{"compound": "ordered Si₀.₂₅Ge₀.₇₅O₂", "space_group": "No. 3", "method": "r2SCAN", "mean electronic relative permittivity": 3.887, "long-wavelength refractive index (mean over directions)": 1.972}
{"compound": "MgZn₂AsClI₂", "space_group": "No. 6", "method": "LDA", "mean electronic relative permittivity": 5.393, "long-wavelength refractive index (mean over directions)": 2.322}